DFT results

MoTaSe₄ (No. 164) by rSCAN (remark: doubtful: it includes the strain energy of another functional's geometry) -> ΔHf -0.8 eV/atom
TiHfPb₂O₆ (No. 99) by r²SCAN -> ΔHf -2.7 eV/atom
CaMgO₂ (No. 40) by GGA-PBE -> ΔHf -2.7 eV/atom
SnGePb₁₄ (No. 115) by DFT-LDA -> ΔHf 0.2 eV/atom
CsYAg8 (C2/m) by r2SCAN+SOC (remark: doubtful: it includes the strain energy of another functional's geometry) -> ΔHf 0.1 eV/atom
NaH (Fm-3m) by GGA-PBE -> ΔHf -0.2 eV/atom [measured: formation enthalpy = -56.31 kJ/mol, or -0.2918 eV/atom (rock salt)]
In₄TeSe₂S (No. 156) by SevenNet-l3i5+D3(BJ) (machine-learned potential) -> ΔHf -0.4 eV/atom
AlHfC₂ (No. 123) by GGA-PBEsol -> ΔHf -0.1 eV/atom
Sn₃HfSe₈ (No. 65) by vdW-DF2 (remark: doubtful: it includes the strain energy of another functional's geometry) -> ΔHf -0.2 eV/atom
ZrSe₂ (No. 29) by DFT-LDA (remark: doubtful: it includes the strain energy of another functional's geometry) -> ΔHf -1.2 eV/atom
Al₂Fe₂Ba₇Si₉ (No. 42) by GGA-PBE -> ΔHf -0.3 eV/atom
4H-SiC (No. 186), initial space group P63mc, form 2 by PET-OMat-S (machine-learned potential) -> ΔHf -0.3 eV/atom [measured: formation enthalpy = -66.6 kJ/mol (4H)]
RbNaO (P4/nmm) by SevenNet-l3i5+D3(BJ) (machine-learned potential) -> ΔHf -0.9 eV/atom
Al3V3P8 (P-6) by GGA-PBEsol -> ΔHf -0.1 eV/atom
NiCoRuSi₆ (No. 44) by revPBE (remark: doubtful: it includes the strain energy of another functional's geometry) -> ΔHf -0.3 eV/atom
Rh₄TaScLi₂ (No. 166) by GGA-PBE -> ΔHf -0.6 eV/atom
C14 Laves phase TiFe2 (P63/mmc) by PET-OMat-S (machine-learned potential) -> ΔHf -0.3 eV/atom [measured: formation enthalpy = -87.4 kJ/mol (hexagonal, 298 K)]
GaY₃Sc₂N₆ (No. 99) by SevenNet-0 (machine-learned potential) -> ΔHf -1.5 eV/atom
GaInN₂ (No. 8) by GGA-PBE (remark: doubtful: it includes the strain energy of another functional's geometry) -> ΔHf -0.1 eV/atom
SnGeSi₄ (No. 8) by GGA-PBEsol -> ΔHf 0.2 eV/atom
Nb₂ZrCN₂ (No. 164) by MACE-MPA-0 (machine-learned potential) -> ΔHf -1.1 eV/atom
InS (No. 194) by PBE+D3(BJ) -> ΔHf -0.6 eV/atom [measured: InS (Pnnm): formation enthalpy = -138.1 kJ/mol (298.15 K)]
TiCSi₂O₈ (No. 143) by MACE-MPA-0+D3(BJ) (machine-learned potential) -> ΔHf -2.5 eV/atom
hexagonal CaH₂ by r²SCAN -> ΔHf -0.6 eV/atom [measured: CaH2 (Pnma): formation enthalpy = -186.2 kJ/mol, or -0.6433 eV/atom (298 K)]